According to DFT (r2SCAN), Hf3Pd12Zn in #123 has an average partial charge on hafnium by Bader partitioning of 1.85 e, an average partial charge on palladium by Bader partitioning of -0.50 e and an average partial charge on zinc by Bader partitioning of 0.52 e. At the DFT (r2SCAN) level, Y2ScAg6 in C2/m shows an average partial charge on yttrium by Bader partitioning of 1.66 e, an average partial charge on scandium by Bader partitioning of 1.56 e and an average partial charge on silver by Bader partitioning of -0.81 e. At the DFT (r2SCAN) level, CoNi3Pd in #11 shows an average partial charge on cobalt by Bader partitioning of 0.22 e, an average partial charge on nickel by Bader partitioning of 0.02 e and an average partial charge on palladium by Bader partitioning of -0.29 e. According to DFT (r2SCAN), La2RhAu3Zn4 in #115 has an average partial charge on lanthanum by Bader partitioning of 1.65 e, an average partial charge on rhodium by Bader partitioning of -0.66 e, an average partial charge on gold by Bader partitioning of -1.15 e and an average partial charge on zinc by Bader partitioning of 0.20 e. At the DFT (r2SCAN) level, Ta14W in #136 shows an average partial charge on tantalum by Bader partitioning of 0.09 e and an average partial charge on tungsten by Bader partitioning of -1.31 e. At the DFT (r2SCAN) level, ScZr2Fe4Ge4 in #71 shows an average partial charge on scandium by Bader partitioning of 1.59 e, an average partial charge on zirconium by Bader partitioning of 1.49 e, an average partial charge on iron by Bader partitioning of -0.09 e and an average partial charge on germanium by Bader partitioning of -1.06 e. At the DFT (r2SCAN) level, Ho5Ir2 in #15 shows an average partial charge on holmium by Bader partitioning of 1.14 e and an average partial charge on iridium by Bader partitioning of -2.86 e. At the DFT (r2SCAN) level, Sc2AuZn3 in #25 shows an average partial charge on scandium by Bader partitioning of 1.58 e, an average partial charge on gold by Bader partitioning of -1.49 e and an average partial charge on zinc by Bader partitioning of -0.56 e. At the DFT (r2SCAN) level, Sc6RuIn2 in P-62m shows an average partial charge on scandium by Bader partitioning of 1.32 e, an average partial charge on ruthenium by Bader partitioning of -3.45 e and an average partial charge on indium by Bader partitioning of -2.24 e. According to r2SCAN+rVV10, Sr8IrAu2 in #12 has an average partial charge on strontium by Bader partitioning of 0.80 e, an average partial charge on iridium by Bader partitioning of -2.63 e and an average partial charge on gold by Bader partitioning of -1.88 e. At the DFT (r2SCAN) level, Ti2Cr4C3As3 in #15 shows an average partial charge on titanium by Bader partitioning of 1.63 e, an average partial charge on chromium by Bader partitioning of 1.15 e, an average partial charge on carbon by Bader partitioning of -1.70 e and an average partial charge on arsenic by Bader partitioning of -0.93 e. According to DFT (r2SCAN), HfNb2Pd in #99 has an average partial charge on hafnium by Bader partitioning of 1.10 e, an average partial charge on niobium by Bader partitioning of 0.11 e and an average partial charge on palladium by Bader partitioning of -1.32 e.